[rev-vdW-DF2] H2* + Br* -> HBr* + H* step on the Mo(111) slab (remark: not checked against measurements): reaction energy relative to isolated adsorbed species, without coadsorbate interactions = 1.59 eV
[rev-vdW-DF2//r2SCAN+rVV10] non-crystalline TiO2 with 4.1 surface OH groups per square nanometer, reaction BuPO3H2* → BuPO3H2 at a full inhibitor layer of butylphosphonic acid (bound by BuPO3H2 + OH* → PC4H10O3* + H2O; 3.4 per nm²), 1.46 nm² cell (remark: r2SCAN+rVV10 missed its lab check on layers' densities and losses; one patch of a glass that a learned potential made): energy change of reaction, with the products still adsorbed = 1.09 eV, reaction energy including product desorption = 2.52 eV, byproduct desorption energy, E_des = 1.43 eV
[RPBE//rev-vdW-DF2] decomposition of adsorbed CH3C(CH2)N to adsorbed CH3CN and adsorbed CH2 on Ni/Si-terminated NiSi(111) (remark: not checked against measurements): reaction energy relative to isolated adsorbed species, without coadsorbate interactions = 0.21 eV
[RPBE//rev-vdW-DF2] H2O* + I* → HI* + OH* on the Si-terminated PtSi(011) surface (b < a < c) (remark: not checked against measurements): reaction energy relative to isolated adsorbed species, without coadsorbate interactions = 0.35 eV
[r2SCAN+rVV10//rev-vdW-DF2] CNH2(a) → NH2(a) + C(a) on the iridium (111) surface (remark: not checked against measurements): reaction energy relative to isolated adsorbed species, without coadsorbate interactions = 0.25 eV
[r2SCAN+rVV10] non-crystalline HfO2 with 6.7 surface OH groups per square nanometer, reaction O-H* + HfCp(NMe2)3 → O-Hf(C5H5)(NMe2)2* + HNMe2 (HfCp(NMe2)3 = (cyclopentadienyl)tris(dimethylamido)hafnium) at a full inhibitor layer of butylamine (bound by BuNH2 + OH* → C4H10N* + H2O; 4.2 per nm²), 1.19 nm² cell (remark: not checked against measurements; a spectator ligand has slipped on or left its metal; a surface atom is drawn up, over an unknown barrier; one patch of a glass that a learned potential made): energy of the adsorbed products relative to the separated reactants = 2.12 eV
[optB88-vdW//r2SCAN+rVV10] non-crystalline SiO2 with 4.1 surface OH groups per square nanometer, reaction O-H* + IMe → O* and (IMe·H)* (IMe = 1,3-dimethylimidazol-2-ylidene), 1.45 nm² cell (remark: not checked against measurements; one patch of a glass that a learned potential made; the reference surface relaxed to a lower form; the slab has a lower form): energy of the adsorbed products relative to the separated reactants = -2.38 eV
[r2SCAN+rVV10//rev-vdW-DF2] the reaction SiCl3CH3* → CH3* + SiCl3* on Ru(0001) (remark: not checked against measurements): reaction energy relative to isolated adsorbed species, without coadsorbate interactions = -1.58 eV
[optB88-vdW//rev-vdW-DF2] loss of one H from BH2OC(CH3)(CHC(CH3)(O))* to form BHOC(CH3)(CHC(CH3)(O))* and H* on copper (111) (remark: not checked against measurements): reaction energy relative to isolated adsorbed species, without coadsorbate interactions = 0.35 eV
[optB88-vdW//rev-vdW-DF2] the reaction CH4* → CH3* + H* on Si-terminated ZrSi2(021) (axes c < a < b) (remark: not checked against measurements): reaction energy relative to isolated adsorbed species, without coadsorbate interactions = -0.72 eV
[optB88-vdW//rev-vdW-DF2] elementary step Al(CH3)2* + * → Al(CH3)* + CH3* on Al-terminated Al3Ta(110) (remark: this method puts whole depositions too far uphill): reaction energy relative to isolated adsorbed species, without coadsorbate interactions = 0.30 eV
[r2SCAN+rVV10] unpassivated, adsorbate-free Si(001) surface, 2×1, reaction GeCl2(g) → GeCl2* (addition to dangling bonds; the Ge atom bridges the two sites) at neighbouring atoms of two dimers in one row (bare Si and bare Si), 2.36 nm² cell (remark: not checked against measurements; a state with two lone dangling bonds may have a lower, spin-polarized form): energy change on going from the separated reactants to the product = -2.03 eV
[r2SCAN+rVV10//rev-vdW-DF2] SiH2F2_ad → SiHF2_ad + H_ad on IrSi (011) (Si-terminated, axes b < a < c) (remark: not checked against measurements): reaction energy relative to isolated adsorbed species, without coadsorbate interactions = -2.01 eV
[rev-vdW-DF2] the reaction CH2NH* → CHNH* + H* on Si-terminated tetragonal WSi2(112) (remark: not checked against measurements): reaction energy relative to isolated adsorbed species, without coadsorbate interactions = 0.22 eV
[r2SCAN+rVV10//rev-vdW-DF2] the reaction Ti(NH2)Br2* → Ti(HBr)(NH)Br* on N/Ti-terminated TiN(100) (remark: this method puts whole depositions too far uphill): reaction energy relative to isolated adsorbed species, without coadsorbate interactions = 2.53 eV
[RPBE//rev-vdW-DF2] decomposition CH3NCH* → CH3NC* + H* over Ni-terminated δ-Ni2Si(100), indexed with b < a < c (remark: not checked against measurements): reaction energy relative to isolated adsorbed species, without coadsorbate interactions = 0.28 eV
[rev-vdW-DF2] SiH3N(CH3)2(ads) → SiH2N(CH3)2(ads) + H(ads) on Si-terminated Mo3Si(110) (remark: not checked against measurements): reaction energy relative to isolated adsorbed species, without coadsorbate interactions = 0.24 eV
[rev-vdW-DF2//r2SCAN+rVV10] non-crystalline Al2O3 with 7.2 surface OH groups per square nanometer, reaction O-[C4H12NSi]* + HfCl4 → O-HfCl3* + [C4H12NSi]Cl at a full inhibitor layer of bis(dimethylamino)dimethylsilane (bound by SiMe2(NMe2)2 + H* → SiC4H12N* + C2H7N; 1.8 per nm²), 1.11 nm² cell (remark: not checked against measurements; one patch of a glass that a learned potential made; the separated products may be too high; the slab has a lower form): reaction energy from the separated reactants to the separated products = -0.41 eV
[r2SCAN+rVV10] non-crystalline Ta2O5 with 4.7 surface OH groups per square nanometer, reaction OH* + Hacac → acac* + H2O (Hacac = acetylacetone (enol)), 1.27 nm² cell (remark: not checked against measurements; one patch of a glass that a learned potential made; the slab has a lower form): energy of the adsorbed products relative to the separated reactants = -1.11 eV, reaction energy from the separated reactants to the separated products = -0.85 eV, byproduct desorption energy, E_des = 0.25 eV
[optB88-vdW//rev-vdW-DF2] the reaction AlH(CH2CHCH2)* → AlH* + CH2CHCH2* on Al/Rh-terminated RhAl(110) (remark: this method puts whole depositions too far uphill): reaction energy relative to isolated adsorbed species, without coadsorbate interactions = -0.03 eV
[rev-vdW-DF2] CNCNC* → CNC* + CN* on Ni(111) (remark: not checked against measurements): reaction energy relative to isolated adsorbed species, without coadsorbate interactions = -0.11 eV
[rev-vdW-DF2] the reaction CH3CHOH* → CH3COH* + H* on Rh(111) (remark: not checked against measurements): reaction energy relative to isolated adsorbed species, without coadsorbate interactions = -0.32 eV
[RPBE//rev-vdW-DF2] elementary step CH2NH* → CHNH* + H* at the Al/Sc-terminated (111) surface of Al3Sc (remark: not checked against measurements): reaction energy relative to isolated adsorbed species, without coadsorbate interactions = 0.20 eV
[rev-vdW-DF2//r2SCAN+rVV10] hydroxylated monoclinic ZrO2(-111), with 4.5 bridging OH per nm², reaction [C2H3O2]* + Zr(NMe2)4 → NMe2* + [C2H3O2]Zr(NMe2)3* (Zr(NMe2)4 = tetrakis(dimethylamido)zirconium) at a full inhibitor layer of acetic acid (bound by AcOH + OH* → C2H3O2* + H2O; 4.5 per nm²), less one molecule per cell,, 1.33 nm² cell (remark: not checked against measurements; in the adsorbed product the ligand only bridges to the surface): energy of the adsorbed products relative to the separated reactants = -0.29 eV